Calculated properties

TiN(111)–orthorhombic Hf0.5Zr0.5O2–TiN(111) sandwich structure with its oxygen content raised by 5.6 atoms/nm², Zr atom (bonded to 5 O at 2.01 to 2.19 Å; 2.1 Å from the defect's centre; 3.0 Å into the orthorhombic Hf0.5Zr0.5O2 from the electrode's outer plane that the polarization points away from) at an O vacancy (4.0 Å into the orthorhombic Hf0.5Zr0.5O2 from the electrode's outer plane that the polarization points away from) in a stack by PBEsol ΔSCF on r²SCAN geometries (remark: atoms' shifts narrowly missed their lab check; one small model of the interface; the oxide has a head-to-head domain wall; a final state screened by an electron from the metal, up to 1 eV under the poorly screened one; the oxide's binding energies are probably too high) -> difference of the Zr 3d binding energy from that of gaseous ZrF4 (the solid's counted from the Fermi level, and the gas's from the vacuum level) -9.53 eV